DFT results

a free-standing (001) film of 6 cation layers cut from polar orthorhombic (Pca21) ZrO2 (polar axis c, with 1 H2O taken up on each face per 27 Å² cell, faces named by its polarization as cut) was studied in LDA on r²SCAN+rVV10 geometries (remark: the same calculation in r2SCAN+rVV10 missed its lab check; the film left that phase as it relaxed, and what it became depends on the search; rough, as the bare film leaves this phase), where its adsorption energy per H2O relative to the bare film (negative if favorable) equals -2.163 eV.